Computed values

Within r²SCAN+rVV10, one N2 molecule in B/P co-doped amorphous silica (3 B and 2 P per 14 Si, Si₂₈B₆P₄O₇₅ supercell) (at one cell's bottleneck, in a ring of 7 Si, 1 B, 3 P and 11 O atoms, centred 2.39 Å from the nearest atom of the undisturbed glass, closest contact N to O 2.58 Å) (remark: not checked against measurements; the glass is a bond-switching model) is found to have an overall permeation barrier along the optimal minimum-energy path (MEP) through the glass, referenced to the isolated gas species of 0.48 eV, an energy barrier for diffusion along the easiest path through the glass (highest point minus lowest-energy site) of 0.76 eV and a zero-point contribution to the permeation barrier of 0.05 eV. An O atom (neighbours Ga at 1.84 Å (which has 4 O), Ga at 1.85 Å (4 O), Ga at 1.88 Å (4 O); 3.72 Å from the defect) at an O vacancy holding one H (charge +1; as H on metal; the missing O was bonded to 3 Ga; nearest metals Ga at 1.7 Å, Ga at 1.9 Å, Ga at 2.1 Å, Ga at 3.3 Å and Ga at 3.4 Å) in am-Ga₂O₃ was studied in DFT (r2SCAN) (remark: such values missed their lab check; a learned potential made the glass), where its ¹⁷O quadrupolar coupling constant C_Q equals 6.36 MHz and its quadrupolar asymmetry parameter ηQ equals 0.24. Within RPBE//rev-vdW-DF2, CO₂* dissociation to CO* + O* on O/Ru(0001) with an initial coverage of 5.9 O atoms/nm² (1.02 nm² cell) (remark: not checked against measurements) is found to have a reaction energy with each species adsorbed separately of -0.38 eV. The band of the Si-O stretch of O bonded to Hf and Si (mixed with the Hf-O stretch of O bonded to Hf and Si; one mode per cell) at the reacting site before the step O-HfCl3* + N2H4 → O-HfCl2(NHNH2)* + HCl (earlier: HfCl4 binds at O-H and loses Cl as HCl) on α-cristobalite SiO₂(101) surface with 4.9 single silanol groups per nm² (1.6 nm² cell) was studied in DFT (PBEsol) (remark: not checked against measurements; rough, from few k-points), where its in-plane infrared intensity Ix + Iy per cell equals 250 km/mol. Fe_Ga substitutional defect at a 30° Shockley partial with As core in gallium arsenide (GaAs) (F4̄3m, cubic) (Burgers vector 1/6⟨112⟩, line along ⟨110⟩, glide plane (111), core structure: glide set, with its core atoms paired along the line, one defect per 16.0 Å of line) was studied in HSE06 on r²SCAN geometries (remark: not checked against measurements), where its thermodynamically stable defect charge state at the core, midgap Fermi level equals -1 e, its stable q (bulk site, EF − EV = Eg/2) equals -1 e and its (0/-1) transition level above the bulk valence band maximum for the defect in bulk material equals 0.36 eV. The reaction Ru(EtCp)2 → C14H17Ru* + H* (by C-H scission; Ru(EtCp)2 = bis(ethylcyclopentadienyl)ruthenium) at a full inhibitor layer of butylphosphonic acid (bound by BuPO3H2 → PC4H10O3* + ½ H2; 5.4 per nm²) on bare Cu(111) slab (1.48 nm² cell, gas at 10 Pa) was studied in transition-state theory on r²SCAN+rVV10 (remark: not checked against measurements; a surface atom is drawn up, over an unknown barrier; from a constrained structure, not a true saddle; the final products' energy is unknown; with estimated vibrations), where its log10 of the net turnover frequency in s⁻¹ at 150 °C, neglecting competing reactions equals -38.6, its log10 of the net turnover frequency in s⁻¹ at 250 °C, neglecting competing reactions equals -31.4 and its log10 of the net turnover frequency in s⁻¹ at 350 °C, neglecting competing reactions equals -26.4. one In adatom on unsupported graphene with a double vacancy whose 4 dangling bonds are each capped by one H (at the transition state for passing through) was studied in r²SCAN+rVV10, where its distance from the sheet's mid-plane equals 0.02 Å, its net Bader charge of In equals 1.31 e, its site-projected moment of In (Hirshfeld scheme) equals 0.00 μ_B, its total magnetic moment equals 0 μ_B, its shortest In-C distance equals 2.13 Å and its structural deformation energy of the sheet equals 5.43 eV. The reaction [C5H7O2]* + HfCp(NMe2)3 → NMe2* + [C5H7O2]Hf(C5H5)(NMe2)2 (HfCp(NMe2)3 = (cyclopentadienyl)tris(dimethylamido)hafnium) at a full inhibitor layer of acetylacetone (enol) (bound by Hacac + NH2* → C5H7O2* + NH3; 3.4 per nm²) on a-Si₃N₄ with 4.3 NH₂/nm² and 4.3 NH/nm² (1.16 nm² cell, gas at 10 Pa) was studied in transition-state theory on r²SCAN+rVV10 (remark: not checked against measurements; a structure isn't fully relaxed; from a constrained structure, not a true saddle; its edge-sharing tetrahedra may be unusually reactive; one patch of a glass that a learned potential made; other bonds change too; the slab has a lower form; with estimated vibrations), where its Arrhenius activation energy of the surface reaction starting from the adsorbed state at 250 °C equals 5.38 eV, its lg(A/s⁻¹) for the forward reaction of the adsorbed reactant, T = 250 °C equals 13.1, its log10 k_fwd (k_fwd in s⁻¹, adsorbed reactant) at 250 °C equals -38.7 and its base-10 logarithm of the reactive sticking coefficient, 250 °C equals -53.5. Within RPBE, a Si dangling bond (backed by three Si, a centre of the Pb family) near the interface of model 2 of the SiO₂/Si(001) interface (1.2 Å into the Si from interface 2, total charge 0, reaction: Si• + H2 → Si-H + H) (remark: one path at one site in one model; the released atom ends up bonded, not free; the same calculation in HSE06 missed its lab check) is found to have an activation barrier in the forward direction of 0.34 eV, a reverse activation energy of 0.44 eV and an energy of reaction (final minus initial state) of -0.10 eV. Within harmonic transition-state theory on RPBE//rev-vdW-DF2, the reaction NH3* → NH2* + H* on Mo(110) precovered with 7.1 CO per nm² (1.12 nm² cell) (remark: the layer rearranges into a higher form than its reference, and a lower one may exist) is found to have a log10(k1/s⁻¹), forward step, T = 200 °C of 0.8, a log10(k1/s⁻¹), forward step, T = 300 °C of 2.8, a log10(k1/s⁻¹), forward step, T = 400 °C of 4.3 and a 300 °C reverse rate constant per site at unit coverages, log10(k/s⁻¹) of -0.4. Within HSE06 on r²SCAN geometries, an O atom (bonded to 1 Ga and 2 Zn; 2.71 Å from the defect) at an O vacancy holding one H (charge +1; as H on metal; the missing O was bonded to 1 In, 1 Ga and 2 Zn; nearest metals Zn at 1.9 Å, Ga at 1.9 Å, In at 2.2 Å, Zn at 2.4 Å and In at 3.4 Å) in non-crystalline In–Ga–Zn oxide with [In]:[Ga]:[Zn] = 1:1:2 (remark: such values missed their lab check; a learned potential made the glass) is found to have a ¹⁷O quadrupolar coupling constant C_Q of 3.92 MHz. Ru2B3 (P63/mmc) (averaged over orientations, single crystal with fully diffuse surfaces) was studied in RPBE + a Boltzmann size-effect model (remark: not checked against measurements; its bulk resistivity comes from a calculation that missed its lab check), where its thin-film resistivity at 295 K and 5 nm thickness equals 21.4 μΩ cm, its thin-film resistivity at 295 K and 10 nm thickness equals 14.1 μΩ cm, its thin-film resistivity at 295 K and 20 nm thickness equals 10.1 μΩ cm and its thin-film resistivity at 295 K and 50 nm thickness equals 7.58 μΩ cm. Ta on Zr's site in free-standing monolayer 1T-ZrSe2 was studied in r²SCAN+rVV10 (remark: not checked against measurements), where its formation energy when neutral (from bcc Ta and hcp Zr) equals 2.38 eV. Within HISS, a C vacancy neighboring a Si vacancy in 4H-SiC (P6₃mc, hexagonal) (on the hexagonal site of C and the quasi-cubic site of Si, net spin 0 μB at charge -2 and 1 μB at charge -3) (remark: this method missed its lab check) is found to have a (2-/3-) defect level above the top of the valence band of 3.39 eV and a (2-/3-) defect level below the bottom of the conduction band of 0.30 eV. Within r²SCAN+rVV10, bis(ethylbenzene)molybdenum adsorbed on hydroxylated monoclinic ZrO₂(1̄11) with 4.5 bridging OH nm⁻² (1.33 nm² cell) (remark: not checked against measurements) is found to have a molecular ΔE_ads (negative for binding) of -1.19 eV. zirconium cobalt silicide (ZrCo₂Si₂) (I4/mmm, tetragonal) was studied in RPBE + Boltzmann transport (remark: the same calculation in r2SCAN missed its lab check), where its electron mean free path λ along a at 295 K, from the ρλ product and the phonon-limited resistivity equals 8.58 nm, its c-axis electron mean free path at 295 K, ρλ/ρph equals 10.5 nm, its current-weighted average electronic mean free path in the a direction at 295 K equals 9.88 nm and its c-axis electron mean free path at 295 K (current-weighted average) equals 10.9 nm. Within DFT (PBEsol), anatase TiO₂ co-doped with 4 Sc and 4 Ta on Ti sites per 8 formula units (lowest arrangement found, stress-free, space group P2/c) (remark: not checked against measurements) is found to have a lowest zone-center optical phonon frequency of the 24-atom cell without LO-TO splitting of 46 1/cm and a highest Γ-point optical phonon frequency (24-atom cell, without LO-TO splitting) of 826 1/cm. The etch step *OH + *OH → *O + H2O(g) (H2O forming from OH and a neighbouring OH; once the site has reacted with 2 HF) on bare amorphous HfO2 (1.19 nm² cell) was studied in ωB97M-V//r²SCAN+rVV10 (remark: not checked against measurements; one patch of a glass that a learned potential made; the initial surface may have a lower form), where its ΔE_rxn (to separated products) equals 2.15 eV and its ΔE_rxn (to adsorbed products) equals 1.05 eV. Within r²SCAN+rVV10, a top Zn atom (originally bonded to 3 O) carrying 2 Cl and 2 NMe3 (the surface has 2 H on its O atoms) on wurtzite-type ZnO(101̄0), clean surface (1.34 nm² cell) (remark: a state may be metastable) is found to have a QTAIM charge of the Zn atom of 1.23 e, a total Bader charge of the ligands of -1.14 e, a Δz of the Zn atom (positive outward) of 2.44 Å, a d_min(Zn–surface) of 1.96 Å and a number of surface atoms still bonded to the Zn atom of 1. Within HSE06 on r²SCAN geometries, an O atom (neighbours Zn at 2.02 Å (which has 4 O), Zn at 2.03 Å (4 O), Zn at 2.10 Å (4 O), Zn at 2.14 Å (4 O), Zn at 2.29 Å (5 O); H at 2.13 Å; 2.13 Å from the defect) at interstitial H (charge 0; as H on metal; nearest metals Zn at 1.7 Å, Zn at 2.0 Å, Zn at 2.0 Å, Zn at 2.7 Å and Zn at 3.1 Å) in amorphous indium zinc oxide with an atomic In:Zn ratio of 1:3 (remark: a learned potential made the glass; the structure isn't a minimum in HSE06; this form is never the stable one in HSE06) is found to have an isotropic component of the ¹⁷O hyperfine tensor of -43.0 MHz, a ¹⁷O hyperfine coupling Axx (smallest-magnitude principal value) of -11.0 MHz, a ¹⁷O hyperfine principal value (intermediate in magnitude) of -12.0 MHz and a principal value of A(¹⁷O) with the largest magnitude of -106 MHz. A Zn atom (bonded to 4 O; 3.84 Å from the defect) at an O vacancy holding two H (charge +2; as one H on metal and a hydroxyl; the missing O was bonded to 2 In and 1 Ga; nearest metals Ga at 1.7 Å, In at 2.0 Å, In at 2.4 Å, Ga at 3.3 Å and Zn at 3.8 Å) in amorphous InGaZnO4 of low density (4.75 g/cm³) was studied in DFT (r2SCAN) (remark: not checked against measurements; a learned potential made the glass; without the cell's charged background, about 0.2 eV higher per unit of positive charge; with the core hole its sign may differ), where its initial-state Zn 1s binding energy relative to the average for zinc in the defect-free film equals 0.65 eV and its initial-state ΔBE(Zn 1s) vs. the same atom without the defect equals 0.24 eV. Within B2GP-PLYP-D3(BJ)//ωB97X-D3(BJ), the gas-phase ion-pair formation e⁻ + ZnCl(dmae) → ZnCl⁻ + dmae⁺ (rearranged) + e⁻ (dmae: 2-dimethylaminoethoxo) (remark: not checked against measurements) is found to have a thermochemical onset at 0 K of 7.00 eV. the polar dissociation of an isolated ZrCl₃(O₂CH) molecule to ZrCl₃⁺ and O₂CH⁻ by electron impact was studied in PBE0-D3(BJ)//ωB97X-D3(BJ) (remark: not checked against measurements), where its thermochemical onset at 0 K equals 9.55 eV. Within transition-state theory on r²SCAN+rVV10, the reaction [C5H5N]H* + HfCl4 → [C5H5N]HfCl3* + HCl at a full inhibitor layer of pyridine (bound by pyridine + H* → C5H6N*; 1.4 per nm²), less one molecule per cell, on a-TiO₂ (4.1 OH/nm²) (1.46 nm² cell, gas at 10 Pa) (remark: not checked against measurements; one patch of a glass that a learned potential made; with estimated vibrations) is found to have a log10 of the net turnover frequency in s⁻¹ at 150 °C, neglecting competing reactions of -21.2, a log10 of the net turnover frequency in s⁻¹ at 250 °C, neglecting competing reactions of -14.7 and a log10 of the net turnover frequency in s⁻¹ at 350 °C, neglecting competing reactions of -10.2.